MgIr8, (110) thin film, approx. thickness: 12 Å, orientation: {100} (parent cubic basis), substitution: Pt for outermost Ir | DFT-r2SCAN | WF: 5.31 eV
RhPd5 (100) [#65], 7.7-Å-thick slab | DFT-HSE06 | WF: 5.14 eV